Simulation summary

r2SCAN-D4//ωB97X-D3(BJ) gives gaseous MoOCl(NEt2) (name: chloro(diethylamido)oxomolybdenum) (remark: not checked against measurements) a vertical detachment energy of the anion of 1.21 eV. r2SCAN+rVV10 predicts that initially unpassivated molybdenum (100) surface with chlorine adsorbed to an areal density of 5.1 atoms/nm² (cell area 0.79 nm²) (remark: a rebuilt layer, which a real surface needn't reach; r2SCAN+rVV10's magnetism here may be an artefact) has a Bader charge state (average net charge) of newly added Cl attached to 2 Mo of -0.62 e and a r(Cl-Mo), average bond length for added Cl atoms bonded to 2 Mo of 2.482 Å. DFT (r2SCAN) predicts that an O vacancy capturing one H in amorphous In-Zn-O (In:Zn = 1:5) (q = +1, H–Zn = 1.74 Å, H–In = 2.00 Å, nearest O at 2.67 Å from H) (remark: a learned potential made the glass; this method's wavenumbers just missed their lab check) has an ω_max of H (harmonic) of 1309 cm^-1 and a Bader charge on H of -0.46 e. r2SCAN+rVV10 predicts that a shorted capacitor of tetragonal (P4mm) PbTiO3 (001) between Cr(001) electrodes (17 cation planes thick, ending in PbO, bcc Cr strained to fit the film, abrupt single-domain model, planes counted from the interface that the polarization points away from) (remark: not checked against measurements) has a PDOS of cation plane 13 at the Fermi level of 0.0019 per eV per cation, a PDOS of cation plane 14 at the Fermi level of 0.14 per eV per cation, a PDOS of cation plane 15 at the Fermi level of 0.014 per eV per cation, a PDOS of cation plane 16 at the Fermi level of 0.89 per eV per cation and a PDOS of cation plane 17 at the Fermi level of 0.14 per eV per cation.